Calculated properties

r2SCAN on HSE06 geometries gives Pt incorporated on the Ga sublattice in GaN (charge 0, spin 3/2, about C3v symmetry, nucleus: Ga with 4 N at 1.94 to 1.95 Å, 6.38 Å from the atom with the most spin, mean of 6 alike) (remark: the isotropic part lacks core polarization; in a test radical the isotropic part was over 25% off the all-electron value) a ⁶⁹Ga isotropic hyperfine coupling of 1.81 MHz and a b(⁶⁹Ga) (axial hf term, A∥ = a + 2b) of 0.25 MHz.